DFT results

Task: estimate the PBEsol + Boltzmann transport with a constant mean free path result for Hg1 S2 Ta1 (space group R-3m, No. 166) (DFT-r2SCAN optimised crystal structure) (remark: the same calculation in r2SCAN missed its lab check; without dispersion, so weakly bound layers or chains may lie too far apart; the lattice has imaginary phonons at 295 K in one or more functionals; so anisotropic that a polycrystal's value can lie far from the mean).
Answer: apparent Hall density at T = 295 K based on the magnitude of the average R_H 3.14 ×10²² cm⁻³ and 295 K Hall mobility per nm of MFP 1.01 cm²/Vs

Task: estimate the PBEsol at r²SCAN's lattice result for the H-vacancy pair (H_i–V_O) in alpha-quartz silicon dioxide (C1 geometry, q = -1).
Answer: bond length r(H–Si) in the defect centre 1.543 angstrom

Q: What does r²SCAN+rVV10//rev-vdW-DF2 give for Al(EtCp)(CH3) adsorbed on Al-terminated RuAl(100) (remark: the same calculation in rev-vdW-DF2 missed its lab check)?
A: The formation energy relative to Al(s), CH4(g) and H2(g) is 7.46 eV.

Task: estimate the ωB97M-V/C-PCM//B3LYP-D4 result for the HF-promoted aqueous-phase hydrolysis of the Si-O linkage in the Si(OH)3-OSiH3 cluster representing SiO2 (explicit solvation by 3 further H2O, 1 mol dm⁻³ etchant, associative mechanism as an alternative to the lowest route found) (remark: this method missed its lab check).
Answer: largest free energy barrier at 25 °C measured from the reactants or any preceding minimum 96.5 kJ mol⁻¹

Q: What does r²SCAN + Boltzmann transport with a constant relaxation time give for As1 Cu1 Li2 (space group P6_3/mmc, No. 194) (DFT-r2SCAN optimised crystal structure) (remark: this method missed its lab check on Hall coefficients for a constant mean free path; so anisotropic that a polycrystal's value can lie far from the mean)?
A: The ordinary Hall coefficient for B ∥ a and ω_cτ ≪ 1 at 295 K (R_H < 0 for electrons) is -47.5 ×10⁻¹⁰ m³/C, the normal Hall coefficient at 295 K in a weak magnetic field parallel to c (negative for n-type conduction) is 23.4 ×10⁻¹⁰ m³/C and the ordinary ⟨R_H⟩ (295 K, B → 0, orientation average) is -23.9 ×10⁻¹⁰ m³/C.

Task: estimate the hybrid DFT (HSE06) result for As on In's site in zinc-blende InP (space group F-43m) (in its lowest form at each charge).
Answer: ΔE_f (q = +2, E_F = E_VBM) at a hydrostatic volume change ΔV/V_0 = -1.5% -33 meV, ΔE_f (q = +2, E_F = E_VBM) at a hydrostatic volume change ΔV/V_0 = +1.5% 30 meV, change in defect formation energy at -2% biaxial strain in the (001) plane for charge state +2, with the Fermi level at the VBM 103 meV, change in defect formation energy at +2% biaxial strain in the (001) plane for charge state +2, with the Fermi level at the VBM 286 meV, formation energy relative to the unstrained crystal at -1% strain under [110] uniaxial stress, charge +2, Fermi energy at the valence band edge 92 meV and formation energy relative to the unstrained crystal at +1% strain under [110] uniaxial stress, charge +2, Fermi energy at the valence band edge 73 meV

Q: What does r²SCAN-D4/SMD//B3LYP-D4 with no outer waters give for the aqueous ligand substitution [InCl3(H2O)3] + Cl⁻ → [InCl4(H2O)2]⁻ + H2O (remark: the same calculation in ωB97M-V/SMD missed its lab check; the method's mean absolute error on like measurements is 8.8 log units)?
A: The log stability constant (log₁₀ K) at 25 °C is 8.3.

Task: estimate the RPBE ΔSCF on r²SCAN+rVV10 geometries result for bare Pnma-NiSi(010) (shortest cell edge along b) (remark: its lab check passed, but had no case like this; the thin slab distorts; the surface is metastable, as it has a lower form).
Answer: Fermi-referenced Si 2p3/2 binding energy of the interior line in the bulk, calibrated using one measured line 99.68 eV

Q: What does DFT (r2SCAN) give for wurtzite GaN co-doped with Mg (4.17% of cation sites) and Nb (2.08% of cation sites) (no applied stress, one SQS realization with cell contents Ga45Mg2NbN48) (remark: not checked against measurements)?
A: The √(C_33^D/ρ) is 7.98 km s⁻¹.

Q: What does HISS give for the Zr vacancy (V_Zr) in monoclinic zirconium dioxide (N↑ − N↓ equivalent to 0 μB at q = -2 and 1 μB at q = -3, higher-lying local minimum at q = -2) (remark: one charge is never the lowest (negative U); a lower electronic state was found; from an extrapolated curve; such values missed their lab check)?
A: The reorganisation energy λ for q = -3, starting at the q = -2 equilibrium geometry is 4.85 eV.

Task: estimate the CCSD(T) with measured sublimation enthalpies and rev-vdW-DF2's formation energy of the solid result for the reaction 7 AlH3(N(CH3)3)(g) + TiI4(g) → Al3Ti(s) + 4 AlH2I(g) + 7 N(CH3)3(g) + 13/2 H2(g).
Answer: ΔH_298K for the reaction 2.72 eV

Task: estimate the PBEsol on rescaled r²SCAN geometries result for H trapped at a vacancy of Ta in TaB2 (space group P6/mmm) (H next to 1 B, including the vacancy's formation, H taken from H2 gas, removed Ta referred to the pure element) (remark: not checked against measurements; the real crystal is probably full of vacancies, unlike this ideal one).
Answer: dissolution energy neglecting zero-point vibrations 1.94 eV and solution energy with zero-point vibrational energy (ZPVE) evaluated at the r2SCAN level 2.01 eV

Task: estimate the r²SCAN ΔSCF on r²SCAN+rVV10 geometries result for an O atom (in C2H3O; bonded to C, and to Hf of the surface) of reacted acetic acid (split into C2H3O (on Hf and O) and OH (on Hf)) on clean monoclinic HfO2(001) surface (adsorption density 0.95 nm⁻²) (remark: its lab check passed, but had no case like this; the surface is metastable, as it has a lower form; other products may be lower).
Answer: O 1s XPS binding energy referred to the vacuum level of the surface before adsorption and calibrated to a single measured peak 538.14 eV, O 1s binding energy shift relative to the substrate peak 2.09 eV, O 1s BE shift from the substrate line (initial-state part only) 1.06 eV and final-state contribution to the O 1s core-level shift relative to the substrate peak 1.03 eV

Q: What does DD-RSH-CAM give for a La dopant on a C site (La_C) in 4H-silicon carbide (space group P6_3mc, No. 186) (Wyckoff 2b site, 4-fold coordinated by Si, mean neighbour distance 1.88 Å) (remark: less sure for a partly filled d or f shell; a charge may not be stable; this method missed its lab check)?
A: The (2+/+) defect level above the top of the valence band is 1.83 eV, the (2+/+) defect level below the bottom of the conduction band is 1.51 eV, the (+/0) defect level above the top of the valence band is 2.07 eV and the (+/0) defect level below the bottom of the conduction band is 1.26 eV.

Q: What does rev-vdW-DF2 give for the reaction MoO2Cl2* + Al* → MoO2Cl* + AlCl* on Mo(110) (remark: this method puts whole depositions too far uphill)?
A: The ΔE_rxn (species adsorbed separately) is -0.02 eV.

Task: estimate the hybrid DFT (HSE06) result for polar orthorhombic (Pca21) ZrO2 with Cr on 12.5% of the cation sites and compensating vacancies on 3.12% of the O sites (no applied stress, one SQS realization with cell contents Zr28Cr4O62) (remark: not checked against measurements).
Answer: calculated bandgap (counting any defect levels) 3.84 eV

Q: What does TASK give for H-decorated O vacancy near the interface of amorphous SiO2 on amorphous InGaZnO4 (interface model 2) (at a depth of 3.4 Å in amorphous InGaZnO4 from interface 2) (remark: one site in one model; shallow levels aren't counted; the passivant doesn't stay bonded at the defect; includes a wider rearrangement of the stack; its depth differs with its charge)?
A: The stable charge state q at E_F = E_V (amorphous InGaZnO4) is 3 e and the thermodynamically stable charge state for E_F at the a-InGaZnO4 CBM is 1 e.

Task: estimate the rev-vdW-DF2 result for the reaction N2H4* → 2 NH2* on Ru(10-15) (remark: this method missed its lab check).
Answer: intrinsic activation energy of the surface step, from the adsorbed reactant 0.30 eV and transition-state energy relative to the gas-phase reactant -1.74 eV

Q: What does RPBE give for the Σ57 (445)[1-10] symmetric tilt grain boundary in fcc Al (remark: the same calculation in r2SCAN missed its lab check)?
A: The grain boundary energy per unit area is 0.344 J m-2.

Q: What does DFT (r2SCAN) give for zinc blende GaN with Gd on 50% of the cation sites (stress-free, one quasi-random Ga24Gd24N48 cell) (remark: the same calculation in HSE06 missed its lab check; 4f levels left out)?
A: The calculated bandgap (counting any defect levels) is 1.87 eV.

Task: estimate the harmonic transition-state theory on RPBE//rev-vdW-DF2 result for the reaction cyclo[CH(CH2CH3)CH2CH2CH2CH2]* → cyclo[C(CH2CH3)CH2CH2CH2CH2]* + H* on Ru/Si-terminated CsCl-type RuSi(110) (remark: the reactant is unbound in this method, so this means little).
Answer: log10(k_f/s⁻¹) at 200 °C -5.5, log10(k_f/s⁻¹) at 300 °C -2.4 and log10(k_f/s⁻¹) at 400 °C -0.2

Q: What does B2GP-PLYP-D3(BJ)//ωB97X-D3(BJ) give for the gas-phase dissociative electron attachment e⁻ + MoCp2Cl → MoCpCl + Cp⁻ (remark: not checked against measurements)?
A: The thermochemical threshold at 0 K is 2.01 eV.

Task: estimate the scalar-relativistic r²SCAN result for the isolated neutral Mg–Zn diatomic system (lowest-energy state found, μ > 0 for Zn(δ+) polarity).
Answer: net electric dipole at a pair distance of 3 Å -0.09 D

Q: What does rev-vdW-DF2 with HSE06 band edges give for a Zn dopant on a Ga site (Zn_Ga) in ordered Ga0.125Al0.875N (space group Cm, No. 8) (ordered compound, μ_i set to the pure elements) (remark: not checked against measurements)?
A: The formation energy (E_F = E_g/2) is 1.34 eV and the favored charge state for the Fermi level at the gap center is -1 e.

Task: estimate the ωB97M-V//ωB97X-D3(BJ) result for the gas-phase ion-pair formation e⁻ + HfH(NMe2) → HfH⁺ + NMe2⁻ + e⁻ (remark: not checked against measurements; the spin-orbit correction may lower a closed shell slightly too much; spin-contaminated).
Answer: thermochemical threshold at 0 K 10.32 eV

Task: estimate the r²SCAN on HSE06 geometries result for a vacancy of Sn in rutile SnO2 (space group P42/mnm) (charge -1, spin 1/2, about C1 symmetry, nucleus: Sn with 6 O at 2.04 to 2.09 Å, 4.13 Å from the atom with the most spin) (remark: the state is in doubt).
Answer: net spin within the atom's Voronoi cell 0.000 electrons

Task: estimate the optB88-vdW//rev-vdW-DF2 result for the transformation of surface-bound Ti(NH3)Br2 into surface-bound Ti(HBr)(NH2)Br on the nitrogen/titanium-terminated (100) face of TiN (remark: the same calculation in rev-vdW-DF2 missed its lab check).
Answer: intrinsic activation energy of the surface step, from the adsorbed reactant 1.70 eV

Task: estimate the DD-PBE0 result for Cl_i in amorphous InGaZnO4 generated with a cooling rate of 3 K/ps (for E_F at the CB minimum and ½Cl2 as the reservoir, at the position where Cl settles at charge -1 as chloride, with bond distances of 2.56 Å to Zn and of 2.62 and 3.00 Å to In) (remark: a learned potential made the glass; not checked against measurements; one site in one model).
Answer: ΔE_f (charge -1) -0.94 eV

Task: estimate the ωB97X-D3(BJ) result for gaseous GeCl3(NH2)⁻ (doublet, anion of: aminotrichlorogermane).
Answer: zero-point vibrational energy 0.795 eV, ω_min (harmonic) 74 cm^-1 and highest vibrational frequency in the harmonic approximation 3659 cm^-1

Q: What does DFT (LDA) give for polar orthorhombic (Pca21) ZrO2 with Mg on 3.12% of the cation sites and compensating vacancies on 1.56% of the O sites (stress-free, one quasi-random Zr31MgO63 cell, single domain, axis 1 the long one and 3 along the polarization as counted from fluorite) (remark: not checked against measurements)?
A: The piezoelectric tensor component e33 is -1.60 C m⁻², the piezoelectric tensor component e31 is -0.97 C m⁻², the piezoelectric tensor component e32 is -1.66 C m⁻², the piezoelectric tensor component e15 is -0.16 C m⁻² and the piezoelectric tensor component e24 is 0.77 C m⁻².

Task: estimate the ωB97M-V//ωB97X-D3(BJ) result for the gas-phase dissociation CrOCl2⁻ → CrCl2⁻ + O (remark: not checked against measurements; unsure, as CCSD(T) disagrees).
Answer: dissociation energy (T = 0 K) 4.90 eV

Task: estimate the PBEsol on HSE06 geometries result for an oxygen–germanium divacancy (V_O–V_Ge) in rutile germania (space group P4_2/mnm, No. 136) (charge -1, spin 1/2, about Cs symmetry, nucleus: O with 2 Ge at 1.78 Å, 2.78 Å from the atom with the most spin, mean of 2 alike).
Answer: Fermi contact hyperfine coupling a_iso of ¹⁷O -7.42 MHz, axial component of the ¹⁷O hyperfine tensor, (A∥ − A_iso)/2 -9.67 MHz and net spin within the atom's Voronoi cell 0.063 electrons